Relaxed structures from a DFT study of Cu on In's site at the P core of the Lomer edge dislocation in InP (F-43m)

They can include metastable forms and reference structures, such as a clean host or a free molecule. Learned potentials proposed many of the starting structures, and made any amorphous part.

The defect in the dipole's cell (CuIn279P280, charge +1, net moment 3 μB), relaxed in r2SCAN:
560
Lattice="20.6708 -20.9767 -2.0937 20.6722 20.9767 2.0832 0 0 16.707" pbc="T T T"
In 20.697 -18.757 -0.005
P 22.858 -17.253 -0.006
P 18.721 -17.21 -0.005
In 21.255 -12.772 -0.007
In 25.396 -12.798 -0.008
In 17.201 -12.661 -0.006
In 13.105 -12.489 -0.022
P 23.342 -11.261 -0.007
P 27.55 -11.34 -0.008
P 19.27 -11.203 -0.006
P 11.018 -11.1 -0.002
P 15.21 -11.13 -0.012
In 8.937 -6.948 -0.001
In 13.107 -6.948 -0.003
In 17.191 -6.837 -0.005
In 21.205 -6.74 -0.006
In 25.364 -6.724 -0.008
In 29.585 -6.639 -0.008
In 33.801 -6.641 -0.009
P 11.022 -5.582 -0.002
P 6.943 -5.428 -0.001
P 15.102 -5.43 -0.004
P 19.12 -5.226 -0.005
P 23.235 -5.221 -0.006
P 27.418 -5.165 -0.011
P 35.974 -5.172 -0.009
P 31.694 -5.054 -0.009
In 9.621 -1.267 -0.002
In 12.428 -1.268 -0.004
In 1.563 -0.756 -0.002
In 5.724 -0.825 -0.002
In 16.325 -0.826 -0.005
In 20.487 -0.755 -0.008
In 24.709 -0.717 -0.013
In 38.688 -0.728 -0.013
In 29.037 -0.575 -0.011
In 34.389 -0.637 -0.01
In 29.918 2.72 2.002
P 20.232 -20.204 2.083
In 23.121 -15.776 2.082
In 18.998 -15.746 2.083
P 25.282 -14.31 2.082
P 21.105 -14.246 2.083
P 17.11 -14.089 2.084
In 19.293 -9.757 2.082
In 23.365 -9.756 2.081
In 27.548 -9.786 2.081
In 11.022 -9.708 2.086
In 15.216 -9.729 2.077
P 8.916 -8.342 2.087
P 13.128 -8.343 2.085
P 17.256 -8.262 2.08
P 21.308 -8.219 2.082
P 25.448 -8.249 2.08
P 29.621 -8.199 2.08
In 11.024 -4.196 2.086
In 7.035 -4.015 2.087
In 15.013 -4.017 2.084
In 18.906 -3.763 2.084
In 23.027 -3.731 2.08
In 36.119 -3.657 2.079
In 27.28 -3.643 2.074
In 31.686 -3.501 2.081
P 9.1 -2.611 2.086
P 12.948 -2.612 2.084
P 5.259 -2.26 2.087
P 16.789 -2.261 2.084
P 20.88 -2.214 2.081
P 25.052 -2.199 2.077
P 38.341 -2.203 2.077
P 29.378 -2.099 2.07
P 34.02 -2.116 2.079
In 8.526 2.03 2.086
In 13.523 2.029 2.085
In 4.214 2.199 2.087
In 17.835 2.198 2.085
In 22.024 2.22 2.084
In 37.27 2.249 2.077
In 26.125 2.256 2.075
In 33.448 2.753 2.06
P 11.024 3.233 2.086
P 6.472 3.614 2.087
P 15.575 3.613 2.085
P 19.86 3.723 2.083
P 23.996 3.768 2.081
P 27.827 4.075 2.065
P 35.562 4.065 2.078
P 31.674 4.468 2.068
In 8.945 8.029 2.085
In 13.104 8.028 2.084
In 17.325 8.176 2.083
In 21.466 8.202 2.081
In 25.521 8.304 2.07
In 29.582 8.518 2.082
P 11.024 9.618 2.085
P 15.169 9.635 2.084
P 19.377 9.713 2.083
P 23.451 9.769 2.079
P 27.482 9.872 2.084
In 25.523 14.145 2.083
In 17.358 14.246 2.084
In 21.514 14.236 2.083
P 19.484 15.755 2.084
P 23.595 15.756 2.083
In 20.7 -18.758 4.171
P 22.86 -17.253 4.171
P 18.725 -17.21 4.172
In 21.259 -12.77 4.171
In 25.397 -12.797 4.17
In 17.206 -12.66 4.173
In 13.124 -12.467 4.174
P 23.345 -11.259 4.171
P 27.551 -11.339 4.17
P 19.274 -11.202 4.172
P 11.019 -11.104 4.174
P 15.227 -11.115 4.173
In 8.937 -6.949 4.175
In 13.11 -6.949 4.173
In 17.188 -6.844 4.171
In 21.204 -6.74 4.17
In 25.362 -6.726 4.168
In 29.583 -6.642 4.169
In 33.804 -6.645 4.168
P 11.024 -5.583 4.174
P 6.943 -5.429 4.175
P 15.103 -5.43 4.172
P 19.116 -5.23 4.171
P 23.234 -5.22 4.169
P 27.417 -5.165 4.164
P 35.975 -5.172 4.168
P 31.695 -5.059 4.168
In 9.62 -1.269 4.174
In 12.428 -1.27 4.173
In 1.567 -0.758 4.176
In 5.726 -0.826 4.175
In 16.323 -0.828 4.173
In 20.482 -0.76 4.171
In 24.7 -0.73 4.168
In 38.695 -0.732 4.166
In 28.988 -0.642 4.167
In 34.404 -0.643 4.166
P 7.968 0.62 4.175
P 14.08 0.619 4.173
P 18.288 0.75 4.173
P 3.76 0.751 4.176
P 22.487 0.771 4.171
P 26.708 0.831 4.169
P 36.684 0.828 4.167
P 30.572 1.391 4.152
P 32.804 1.382 4.164
In 11.024 4.836 4.174
In 6.66 5.115 4.175
In 15.387 5.114 4.173
In 19.598 5.199 4.172
In 23.72 5.228 4.169
In 27.703 5.489 4.156
In 35.68 5.496 4.165
In 31.684 5.805 4.158
P 8.92 6.459 4.174
P 13.127 6.458 4.174
P 17.435 6.666 4.173
P 21.612 6.73 4.172
P 25.605 6.889 4.169
P 29.587 7.132 4.17
P 33.787 7.125 4.166
In 11.023 11.184 4.174
In 15.17 11.188 4.172
In 19.355 11.217 4.171
In 23.425 11.215 4.167
In 27.487 11.265 4.171
P 17.271 12.724 4.172
P 25.45 12.729 4.171
P 13.098 12.777 4.172
P 21.41 12.756 4.17
In 19.697 17.242 4.172
In 23.813 17.218 4.17
P 21.838 18.766 4.17
P 20.232 -20.204 6.26
In 23.121 -15.776 6.26
In 18.998 -15.746 6.261
P 25.282 -14.31 6.259
P 21.105 -14.246 6.26
P 17.11 -14.089 6.262
In 19.293 -9.756 6.261
In 23.365 -9.755 6.259
In 27.548 -9.786 6.258
In 11.022 -9.708 6.262
In 15.217 -9.728 6.269
P 8.916 -8.342 6.263
P 13.128 -8.342 6.262
P 17.256 -8.261 6.264
P 21.308 -8.218 6.26
P 25.449 -8.247 6.259
P 29.62 -8.199 6.258
In 11.023 -4.197 6.262
In 7.035 -4.016 6.263
In 15.012 -4.018 6.261
In 18.904 -3.765 6.259
In 23.023 -3.734 6.259
In 27.27 -3.656 6.258
In 36.12 -3.658 6.256
In 31.691 -3.508 6.257
P 9.1 -2.612 6.262
P 12.947 -2.613 6.261
P 5.259 -2.26 6.263
P 16.788 -2.262 6.261
P 20.877 -2.216 6.26
P 25.048 -2.203 6.259
P 38.343 -2.205 6.255
P 29.369 -2.114 6.258
P 34.02 -2.115 6.256
In 8.527 2.029 6.263
In 13.522 2.029 6.262
In 4.215 2.198 6.264
In 17.833 2.197 6.261
In 22.02 2.217 6.26
In 26.115 2.248 6.259
In 37.276 2.249 6.255
In 29.916 2.749 6.258
In 33.461 2.753 6.257
P 11.023 3.233 6.263
P 6.473 3.614 6.263
P 15.574 3.613 6.262
P 19.858 3.723 6.26
P 23.992 3.766 6.26
P 27.814 4.074 6.258
P 35.57 4.068 6.257
P 31.688 4.47 6.257
In 8.945 8.03 6.263
In 13.102 8.029 6.262
In 17.321 8.178 6.261
In 21.459 8.204 6.26
In 25.509 8.314 6.259
In 29.582 8.514 6.258
P 11.023 9.618 6.262
P 15.166 9.637 6.261
P 19.373 9.715 6.261
P 23.442 9.776 6.26
P 27.482 9.869 6.259
In 25.522 14.146 6.259
In 17.359 14.245 6.261
In 21.516 14.233 6.26
P 19.486 15.754 6.26
P 23.594 15.757 6.259
In 20.697 -18.758 8.348
P 22.858 -17.253 8.348
P 18.721 -17.211 8.349
In 21.255 -12.772 8.349
In 25.395 -12.798 8.348
P 23.342 -11.261 8.348
P 27.55 -11.34 8.347
P 19.269 -11.203 8.35
In 17.191 -6.836 8.349
In 21.205 -6.739 8.349
In 25.363 -6.725 8.349
In 29.583 -6.642 8.346
In 33.804 -6.644 8.346
P 19.12 -5.225 8.35
P 23.235 -5.219 8.349
P 35.975 -5.172 8.345
P 31.695 -5.059 8.347
In 20.482 -0.761 8.349
In 38.695 -0.732 8.345
In 28.988 -0.643 8.349
In 34.404 -0.643 8.347
P 18.288 0.75 8.349
P 22.486 0.771 8.348
P 26.708 0.831 8.349
P 36.684 0.828 8.343
In 19.598 5.199 8.349
In 35.68 5.496 8.349
P 17.435 6.666 8.35
P 21.612 6.73 8.348
P 25.605 6.889 8.349
P 29.587 7.132 8.346
P 33.787 7.125 8.348
In 27.487 11.265 8.346
P 25.45 12.73 8.347
P 21.41 12.756 8.35
In 19.699 17.24 8.348
In 23.814 17.217 8.348
P 21.839 18.765 8.348
In 17.2 -12.661 8.351
In 13.104 -12.489 8.37
P 11.018 -11.1 8.351
P 15.21 -11.13 8.358
In 8.936 -6.948 8.351
In 13.107 -6.948 8.351
P 11.022 -5.582 8.351
P 6.943 -5.428 8.352
P 15.102 -5.43 8.35
P 27.417 -5.164 8.352
In 9.619 -1.27 8.351
In 12.429 -1.271 8.35
In 1.567 -0.758 8.354
In 5.726 -0.827 8.352
In 16.323 -0.828 8.35
In 24.7 -0.73 8.35
P 7.968 0.619 8.352
P 14.079 0.618 8.35
P 3.76 0.751 8.353
P 30.572 1.391 8.363
P 32.804 1.381 8.35
In 11.024 4.836 8.351
In 6.66 5.115 8.352
In 15.387 5.114 8.35
In 23.72 5.228 8.351
In 27.703 5.489 8.36
In 31.684 5.804 8.357
P 8.92 6.459 8.351
P 13.127 6.458 8.351
In 11.023 11.183 8.351
In 15.17 11.188 8.351
In 19.355 11.217 8.351
In 23.425 11.216 8.352
P 17.271 12.724 8.35
P 13.098 12.776 8.351
P 20.227 -20.204 10.436
In 23.114 -15.777 10.437
In 18.986 -15.748 10.439
P 25.278 -14.312 10.436
P 21.097 -14.249 10.437
P 17.097 -14.091 10.44
In 19.293 -9.756 10.437
In 23.365 -9.756 10.436
In 27.548 -9.786 10.435
In 11.019 -9.707 10.44
In 15.22 -9.72 10.438
P 8.914 -8.34 10.439
P 13.126 -8.342 10.439
P 17.259 -8.256 10.437
P 21.308 -8.219 10.437
P 25.449 -8.249 10.436
P 29.621 -8.199 10.435
In 11.023 -4.197 10.44
In 7.035 -4.016 10.441
In 15.013 -4.016 10.438
In 18.907 -3.761 10.438
In 23.027 -3.73 10.438
In 36.119 -3.656 10.434
In 27.28 -3.643 10.442
In 31.686 -3.501 10.433
P 9.1 -2.611 10.44
P 12.947 -2.613 10.439
P 5.259 -2.26 10.441
P 16.789 -2.261 10.439
P 20.881 -2.213 10.44
P 25.052 -2.199 10.442
P 38.341 -2.203 10.434
P 29.378 -2.099 10.446
P 34.02 -2.116 10.434
In 8.526 2.03 10.44
In 13.523 2.029 10.439
In 4.214 2.198 10.441
In 17.835 2.198 10.437
In 22.024 2.22 10.436
In 37.27 2.249 10.434
In 26.125 2.256 10.443
P 11.024 3.233 10.44
P 6.472 3.614 10.44
P 15.575 3.613 10.439
P 19.86 3.723 10.437
P 23.996 3.768 10.438
P 35.562 4.065 10.436
P 31.674 4.467 10.448
In 8.944 8.029 10.44
In 13.104 8.028 10.44
In 17.325 8.176 10.44
In 21.466 8.202 10.44
In 25.521 8.304 10.447
In 29.582 8.518 10.434
P 11.024 9.617 10.44
P 15.169 9.635 10.44
P 19.378 9.713 10.439
P 23.451 9.769 10.44
P 27.482 9.873 10.434
In 25.523 14.146 10.437
In 17.359 14.246 10.438
In 21.514 14.236 10.437
P 19.484 15.756 10.438
P 23.595 15.756 10.437
In 29.917 2.72 10.513
In 33.448 2.752 10.454
P 27.827 4.075 10.451
In 20.67 -18.754 12.525
P 22.842 -17.255 12.525
P 18.684 -17.211 12.525
In 21.256 -12.772 12.525
In 25.396 -12.798 12.524
In 17.203 -12.661 12.526
In 13.119 -12.468 12.527
P 23.342 -11.261 12.524
P 27.55 -11.34 12.523
P 19.271 -11.202 12.525
P 11.017 -11.1 12.528
P 15.222 -11.117 12.527
In 8.936 -6.948 12.528
In 13.107 -6.948 12.527
In 17.191 -6.837 12.526
In 21.205 -6.739 12.525
In 25.364 -6.724 12.524
In 29.585 -6.639 12.523
In 33.801 -6.641 12.522
P 11.022 -5.582 12.528
P 6.942 -5.428 12.529
P 15.102 -5.43 12.527
P 19.12 -5.226 12.526
P 23.235 -5.221 12.525
P 27.418 -5.165 12.527
P 35.974 -5.171 12.522
P 31.694 -5.054 12.524
In 9.62 -1.268 12.529
In 12.428 -1.268 12.528
In 1.564 -0.756 12.531
In 5.725 -0.826 12.53
In 16.325 -0.826 12.528
In 20.487 -0.754 12.529
In 24.709 -0.717 12.532
In 38.688 -0.727 12.524
In 29.037 -0.575 12.527
In 34.389 -0.637 12.524
P 7.967 0.62 12.528
P 14.082 0.618 12.527
P 3.757 0.751 12.529
P 18.292 0.75 12.525
P 22.494 0.772 12.523
P 26.718 0.827 12.52
P 36.674 0.827 12.52
P 32.765 1.36 12.518
In 11.025 4.836 12.529
In 6.658 5.115 12.529
In 15.394 5.113 12.528
In 19.611 5.196 12.53
In 23.741 5.228 12.534
In 35.668 5.493 12.527
P 8.92 6.458 12.528
P 13.13 6.457 12.528
P 17.444 6.662 12.528
P 21.626 6.725 12.528
P 25.634 6.874 12.534
P 29.578 7.14 12.517
P 33.75 7.093 12.543
In 11.023 11.184 12.528
In 15.17 11.189 12.527
In 19.355 11.217 12.527
In 23.424 11.219 12.525
In 27.488 11.263 12.524
P 17.271 12.725 12.527
P 25.451 12.729 12.524
P 13.098 12.777 12.528
P 21.409 12.758 12.525
In 19.697 17.243 12.527
In 23.813 17.218 12.525
P 21.839 18.766 12.526
In 27.727 5.449 12.591
In 31.642 5.761 12.579
P 30.542 1.488 12.675
P 20.227 -20.204 14.614
In 23.114 -15.777 14.611
In 18.986 -15.748 14.612
P 25.278 -14.312 14.612
P 21.097 -14.249 14.612
P 17.098 -14.091 14.613
In 19.293 -9.756 14.614
In 23.365 -9.756 14.612
In 27.549 -9.785 14.611
In 11.019 -9.707 14.616
In 15.22 -9.72 14.615
P 8.914 -8.34 14.617
P 13.126 -8.342 14.616
P 17.259 -8.256 14.614
P 21.308 -8.219 14.613
P 25.449 -8.249 14.612
P 29.621 -8.198 14.611
In 11.023 -4.196 14.616
In 7.035 -4.016 14.618
In 15.012 -4.017 14.615
In 18.907 -3.762 14.614
In 23.028 -3.731 14.613
In 36.115 -3.655 14.61
In 27.287 -3.637 14.612
In 31.674 -3.493 14.611
P 9.099 -2.611 14.617
P 12.948 -2.613 14.616
P 5.258 -2.26 14.617
P 16.789 -2.262 14.615
P 20.881 -2.215 14.614
P 25.052 -2.202 14.613
P 38.339 -2.205 14.609
P 29.373 -2.09 14.611
P 34.016 -2.117 14.61
In 8.524 2.03 14.617
In 13.534 2.03 14.616
In 4.203 2.2 14.618
In 17.866 2.201 14.615
In 22.098 2.227 14.614
In 26.3 2.294 14.612
In 37.212 2.265 14.609
Cu 29.951 2.646 14.612
In 33.353 2.734 14.611
P 11.027 3.232 14.616
P 6.466 3.613 14.617
P 15.593 3.611 14.615
P 19.905 3.718 14.614
P 24.099 3.766 14.614
P 28.151 3.998 14.611
P 35.475 4.067 14.61
P 31.441 4.332 14.611
In 8.945 8.029 14.616
In 13.104 8.028 14.616
In 17.324 8.176 14.615
In 21.464 8.203 14.614
In 25.512 8.311 14.612
In 29.582 8.512 14.612
P 11.024 9.618 14.616
P 15.169 9.635 14.615
P 19.376 9.714 14.615
P 23.445 9.775 14.613
P 27.482 9.871 14.612
In 25.523 14.145 14.613
In 17.358 14.246 14.615
In 21.514 14.236 14.614
P 19.484 15.755 14.614
P 23.595 15.756 14.613
P 30.542 1.488 16.547
In 27.728 5.449 16.632
In 31.643 5.761 16.643
P 7.967 0.62 16.705
P 14.082 0.618 16.705
P 3.757 0.751 16.707
P 18.292 0.75 16.704
P 22.494 0.772 16.704
P 26.718 0.828 16.705
P 36.674 0.826 16.698
P 32.765 1.36 16.704
In 11.025 4.836 16.703
In 6.658 5.115 16.705
In 15.394 5.113 16.702
In 19.611 5.197 16.698
In 23.741 5.228 16.692
In 35.668 5.493 16.693
P 8.92 6.458 16.704
P 13.13 6.457 16.703
P 17.444 6.662 16.702
P 21.626 6.725 16.7
P 25.635 6.874 16.691
P 29.579 7.14 16.706
P 33.751 7.094 16.678
In 11.023 11.184 16.704
In 15.17 11.189 16.703
In 19.355 11.217 16.703
In 23.424 11.219 16.702
In 27.488 11.263 16.7
P 17.271 12.725 16.703
P 25.451 12.729 16.702
P 13.098 12.777 16.704
P 21.409 12.758 16.702
In 19.696 17.242 16.702
In 23.813 17.217 16.702
P 21.838 18.765 16.702
